[r2SCAN meta-GGA] TlInF4 in C2/c: hole eff. mass (8° from c) = 1.1 m₀, hole eff. mass (b direction) = 2.2 m₀, hole effective mass at 8° from the normal to the bc plane = 6.6 m₀
[r2SCAN+rVV10] C8H8N4O2 in P-1: effective hole mass 17° away from the [011] direction = 2.0 m₀, effective hole mass 4° away from the [01−1] direction = 3.4 m₀, hole effective mass at 5° from the normal to the bc plane = 50 m₀
[r2SCAN+U] CaTiF5 in C2/c: hole effective mass along the c axis = 10 m₀, hole eff. mass (b direction) = 24 m₀
[r2SCAN+U] CrP4O11 in P2_1/c: effective hole mass 2° away from the [101] direction = 16 m₀
[r2SCAN+rVV10] C5H8Cu2N4 in Pna2_1: hole effective mass along the c axis = 2.5 m₀, effective mass of holes in the a direction = 5.1 m₀, hole eff. mass (b direction) = 17 m₀
[r2SCAN+U] La2MnGaO6 in P2_1/c: hole effective mass at 10° from the c* axis = 0.63 m₀, effective mass of holes at 10° to the a-axis = 2.4 m₀, hole eff. mass (b direction) = 2.7 m₀
[r2SCAN+U] Li4MnCr3(PO4)4 in Pm: hole eff. mass (b direction) = 1.2 m₀, effective mass of holes in the a direction = 29 m₀
[r2SCAN+U] ZnNiP2O7 in P-1: effective hole mass 12° away from the [110] direction = 14 m₀, effective hole mass 13° away from the [01−1] direction = 41 m₀
[r2SCAN+rVV10] C11H17NO5 in P21: hole eff. mass (b direction) = 11 m₀, effective mass of holes at 8° to the a-axis = 16 m₀
[r2SCAN+rVV10] β-HfNBr: m* of holes parallel to the (001) plane = 1.9 m₀, hole effective mass along the c axis = 0.56 m₀
[r2SCAN meta-GGA] Cs2TiGe3O9 in P6_3/m: m* of holes parallel to the (001) plane = 11 m₀, hole effective mass along the c axis = 2.1 m₀
[r2SCAN+rVV10] ordered LiSn0.5Ge0.5Se2 in Cm: hole eff. mass (b direction) = 0.27 m₀, hole effective mass at 6° from the normal to the bc plane = 0.72 m₀, hole eff. mass (6° from c) = 3.0 m₀
[r2SCAN meta-GGA] RbTa3O6(SeO3)2 in P-3m1: m* of holes parallel to the (001) plane = 1.9 m₀
[r2SCAN+rVV10] C7H4CuNS2 in I-4: hole effective mass along the c axis = 41 m₀
[r2SCAN+U] KNiPO4·H2O in Pmn21: hole effective mass along the c axis = 6.4 m₀, effective mass of holes in the a direction = 46 m₀
[r2SCAN meta-GGA] Rb2KTiOF5 in I4mm: m* of holes parallel to the (001) plane = 10 m₀, hole effective mass along the c axis = 14 m₀
[r2SCAN+rVV10] Cd2(C4O4)(OH)2 in Pbca: effective mass of holes in the a direction = 6.1 m₀, hole effective mass along the c axis = 7.2 m₀, hole eff. mass (b direction) = 16 m₀
[r2SCAN+rVV10] C16H12BrMnN2O3S in P-1: effective mass of holes at 2° to the a-axis = 1.5 m₀, hole eff. mass (18° from c) = 39 m₀
[r2SCAN+U] BaVO3 in Cm: effective mass of holes at 3° to the a-axis = 1.4 m₀, hole eff. mass (b direction) = 3.8 m₀, hole effective mass at 3° from the c* axis = 6.7 m₀
[r2SCAN meta-GGA] Ba3PbZr2O9 in P-3m1: m* of holes parallel to the (001) plane = 2.1 m₀, hole effective mass along the c axis = 2.1 m₀
[r2SCAN meta-GGA] FrTl5F6 in C2/m: hole eff. mass (b direction) = 1.0 m₀, effective hole mass 15° away from the [101] direction = 2.0 m₀, effective hole mass 14° away from the [10−1] direction = 3.2 m₀
[r2SCAN+rVV10] Li2SeI6 in R-3: m* of holes parallel to the (001) plane = 1.2 m₀, hole effective mass along the c axis = 2.1 m₀
[r2SCAN+rVV10] ferroelectric (NH4)2SO4: effective mass of holes in the a direction = 8.4 m₀, hole effective mass along the c axis = 35 m₀
[r2SCAN+rVV10] C2H6TeI2 in C2/c: effective hole mass 4° away from the [101] direction = 0.15 m₀, effective hole mass 4° away from the [10−1] direction = 6.1 m₀, hole eff. mass (b direction) = 30 m₀